Ta2Ni3 [I4/mmm], (001) surface by r2SCAN → work function 5.17 eV
TiNb3S6 [P6322] by r2SCAN → bulk modulus 97 GPa